DFT results

r²SCAN run on La4Ga6O15 (Ima2) finished: conduction-band effective mass = 0.40 m₀